Simulation summary

| Compound | Symmetry | Case | Theory | Remark | Substitution energy [eV] |
|---|---|---|---|---|---|
| alpha-B | R-3m | Se substituting for B (7-fold site), 1 in 48 | PBEsol | - | 5.0 |
| Si3C | P-6m2 | C-site N (N_C), on 1 of 8 sublattice sites | PBEsol | - | -0.4 |
| scandium zirconium nitride Sc2Zr3N4 | P-3m1 | Sc-site Bi (Bi_Sc), on 1 of 8 sublattice sites | HSE06 | - | 8.1 |
| tantalum arsenide TaAs | I41md | As-site W (W_As), on 1 of 18 sublattice sites | HSE06 | - | 4.8 |
| zirconium niobium nitride ZrNb2N3 | P-6m2 | N-site O (O_N) (site 1 of 3), on 1 of 24 sublattice sites | AM05 | doubtful: it includes the strain energy of another functional's geometry | -0.8 |
| barium copper arsenide BaCu4As2 | R-3m | As-site S (S_As), on 1 of 8 sublattice sites | r2SCAN | - | -0.3 |
| Tl2PtCl4Br2 | I4/mmm | Sb substituting for Pt, 1 in 4 | r2SCAN+rVV10 | doubtful: it includes the strain energy of another functional's geometry | -0.7 |
| La-Co-Al compound LaCoAl6 | P4/mmm | Al-site Ge (Ge_Al) (5-fold site), on 1 of 24 sublattice sites | HSE06 | doubtful: it includes the strain energy of another functional's geometry | -0.7 |
| Au-Zn-Sn compound Au2Zn3Sn2 | P63/mmc | Sn-site In (In_Sn), on 1 of 12 sublattice sites | r2SCAN | - | -0.5 |
| Ruddlesden–Popper Sr3Ti2O7 | I4/mmm | Ti-site Si (Si_Ti), on 1 of 8 sublattice sites | MACE-MPA-0 (machine-learned potential) | - | 1.7 |
| strontium zirconium titanium oxide Sr2ZrTiO6 | C2/m | Sr-site Ag (Ag_Sr), on 1 of 6 sublattice sites | r2SCAN+D3(BJ) | - | 7.9 |
| Ca2SnO4 | Imma | In substituting for Sn, 1 in 4 | r2SCAN | - | 2.5 |
| Sr3Ag9In2 | C2/m | Al substituting for In, 1 in 4 | r2SCAN | - | 0.4 |
| scandium carbide Sc2C | P-3m1 | Sc-site Au (Au_Sc), on 1 of 18 sublattice sites | PBEsol | - | 1.1 |
| Fe4Pt | I4/m | Co substituting for Pt, 1 in 5 | r2SCAN | - | 0.3 |
| lanthanum silver cadmium phosphide LaAgCdP2 | P3m1 | Ag-site Mg (Mg_Ag), on 1 of 9 sublattice sites | SCAN+rVV10 | doubtful: it includes the strain energy of another functional's geometry | -0.6 |
| cadmium mercury zinc sulfide CdHg4Zn3S8 | P3m1 | Zn-site Mg (Mg_Zn) (site 3 of 3), on 1 of 9 sublattice sites | LDA | doubtful: it includes the strain energy of another functional's geometry | -1.2 |
| Si5C | P-4m2 | C-site S (S_C), on 1 of 8 sublattice sites | HSE06 | - | -0.2 |
| Sr-Mg-Au-Al compound Sr2MgAu3Al4 | C222 | Al-site Si (Si_Al) (site 1 of 3), on 1 of 12 sublattice sites | r2SCAN-L | doubtful: it includes the strain energy of another functional's geometry | 0.6 |
| barium vanadium oxide Ba2V3O9 | P21 | O-site Ge (Ge_O) (site 7 of 9), on 1 of 18 sublattice sites | PBEsol | - | 5.7 |
| titanium tantalum germanide Ti4TaGe3 | C2/c | Ge-site Al (Al_Ge) (next to 2 Ge and 8 Ti), on 1 of 12 sublattice sites | PET-OMAD-S (machine-learned potential) | - | 1.0 |
| PbCd3Se3Te | Pmm2 | Te-site As (As_Te), on 1 of 4 sublattice sites | HSE06 | - | 1.9 |
| yttrium scandium indium nitride YSc6InN8 | C2/m | N-site C (C_N) (next to 4 Sc and 2 Y), on 1 of 16 sublattice sites | PBEsol | doubtful | 4.1 |
| titanium tantalum niobium carbide Ti2TaNbC4 | P4mm | Ti-site Sc (Sc_Ti) (site 1 of 2), on 1 of 8 sublattice sites | r2SCAN | - | 0.5 |
| Ga6PAs4Sb | Pmm2 | Te substituting for As (site 3 of 4), 1 in 8 | MS0 | doubtful | 1.1 |
| Mo3Al2C | P4132 | Cd substituting for Mo, 1 in 12 | SCAN | doubtful: it includes the strain energy of another functional's geometry | 2.0 |
| Ta2W2S7Te | P3m1 | W-site Nb (Nb_W) (next to 3 S and 3 Te), on 1 of 8 sublattice sites | HSE06+D3(BJ) | doubtful: it includes the strain energy of another functional's geometry | -0.8 |
| β-HgS | F-43m | Hg-site Ag (Ag_Hg), on 1 of 27 sublattice sites | r2SCAN | - | 0.8 |
| Hg2ZnSTe2 | I-4m2 | S-site Sb (Sb_S), on 1 of 5 sublattice sites | r2SCAN | - | 1.0 |
| Pb2CdS2Se | I4/mmm | Pb-site Al (Al_Pb), on 1 of 10 sublattice sites | BEEF-vdW | doubtful: it includes the strain energy of another functional's geometry | -0.1 |
| CdZn6S7 | R3m | B substituting for Zn (site 2 of 6), 1 in 18 | SevenNet-l3i5 (machine-learned potential) | - | 2.2 |
| rutile RuO2 | - | Ru-site Zr (Zr_Ru), on 1 of 8 sublattice sites | LAK | doubtful: it includes the strain energy of another functional's geometry | -6.0 |